PBEsol gives diffusion of the Al vacancy along the coincidence interface of Al3Sc(111) with N-terminated wurtzite AlN(000-1) (near-coincidence 4:13 cell, rotated through 13.9°, AlN layer under 3.2% and 3.2% in-plane strain) (remark: the same calculation in r2SCAN missed its lab check; an idealized interface) an E<sub>seg</sub> relative to the same defect in bulk Al<sub>3</sub>Sc (negative = bound) of -0.76 eV. RPBE gives diffusion of the interstitial H along the coincidence interface of Al3Sc(111) with Si-terminated 3C-SiC(111) (matched at 4:13 surface cells, rotated by 13.9°, SiC strained by 4.1% and 4.1%) (remark: the same calculation in r2SCAN missed its lab check; an idealized interface) an E<sub>seg</sub> relative to the same defect in bulk Al<sub>3</sub>Sc (negative = bound) of -0.84 eV.